Simulation summary

Crystal & System & Theory & Peak restoring force on Cl [eV/Å] & Vertical distance risen by Cl at the point of strongest force [Å] & Zenith angle of the direction of travel as the ejected Cl clears the surface [deg] & Lateral translational energy of Cl upon detachment from the surface [eV] & Substrate kinetic energy as the chlorine atom escapes from the surface [eV] & Maximum displacement magnitude among slab atoms when the Cl recoil has just cleared the surface [Å] \\
\hline
Cl-terminated Si(100)-(2×1) (one Cl per dimer atom) & recoil ejection of Cl from the surface, kick 50° from the outward normal at a random open azimuth to the Cl atom, which has 1 Cl-Si bond to the surface and is outermost, 1.18 nm² cell at 0 K, one trajectory after a recoil of 5.899 eV & r²SCAN molecular dynamics & 2.47 & 0.38 & 50 & 0.60 & 0.51 & 0.53 \\
initially clean Cu(111) surface with Cl at a coverage of 6.1 × 10¹⁴ cm⁻² & recoil ejection of Cl from the surface, T = 0 K, cell area A = 0.66 nm², E$_{recoil}$ = 3.812 eV, outward and ⊥ surface, outermost Cl bound to 3 substrate Cu atoms, single trajectory & r²SCAN molecular dynamics & 1.90 & 0.76 & 1 & 0.00 & 0.08 & 0.15 \\